According to rSCAN, the (001) surface of rock-salt PbSe (space group Fm-3m) (6.2 Å film) has an E_surf of 0.17 J/m2.
According to PBE, the (110) surface of Nb4TiN5 (space group I4/mmm) (4.4 Å film) has an E_surf of 1.07 J/m2.
According to PBEsol, the (010) surface of FeCoNi (space group Imm2) (5.3 Å film) has an E_surf of 2.82 J/m2.
At the PBEsol level, a (11-20)-oriented surface of Cd2AsI (space group R3m, rhombohedral) (6.7 Å film) shows an E_surf of 0.23 J/m2.
At the PBE+D3(BJ) level, a (110)-oriented surface of zinc-blende aluminium phosphide (9.7 Å film) (remark: doubtful: it includes the strain energy of another functional's geometry) shows an E_surf of 1.17 J/m2.
At the r²SCAN+D3(BJ) level, a (001)-oriented surface of beta-silver(I) telluride (11.6 Å film) (remark: doubtful: it includes the strain energy of another functional's geometry) shows an E_surf of 0.61 J/m2.
According to PBE, the (100) surface of NiPb3P4 (space group I-42m) (11.9 Å film) has an E_surf of 0.23 J/m2.
According to SevenNet-0 (machine-learned potential), a (100)-oriented surface of PtNiGeSi (space group Pmn2_1, orthorhombic) (7.1 Å film) has an E_surf of 0.97 J/m2.
At the MACE-MPA-0 (machine-learned potential) level, a (010)-oriented surface of LiBi2 (space group Cmcm, orthorhombic) (22.9 Å film) shows an E_surf of 0.45 J/m2.
According to EAM (force field), a (100)-oriented surface of WMo (space group Cmmm, orthorhombic) (4.8 Å film) has an E_surf of 2.76 J/m2.
At the MACE-MPA-0 (machine-learned potential) level, a (11-20)-oriented surface of Cd2ZnS2Se (space group P3m1, trigonal) (6.2 Å film) shows an E_surf of 0.29 J/m2.
At the PBE level, a (11-20)-oriented surface of WC-type niobium mononitride (space group P-6m2, hexagonal) (14.8 Å film) shows an E_surf of 2.86 J/m2.
At the PET-MAD-S 1.6 (machine-learned potential) level, a (11-20)-oriented surface of In4AlP5 (space group R3m, rhombohedral) (8.2 Å film) shows an E_surf of 0.73 J/m2.
At the PET-OMat-S (machine-learned potential) level, a (11-20)-oriented surface of FeMo2 (space group P-3m1, trigonal) (10.9 Å film) shows an E_surf of 2.54 J/m2.
At the PBEsol+D3(BJ) level, a (101)-oriented surface of bismuth oxytelluride (space group I4/mmm, tetragonal) (11.4 Å film) (remark: doubtful: it includes the strain energy of another functional's geometry) shows an E_surf of 1.11 J/m2.
According to PBE, a (101)-oriented surface of C11b tungsten disilicide (11.9 Å film) (remark: doubtful: it includes the strain energy of another functional's geometry) has an E_surf of 2.18 J/m2.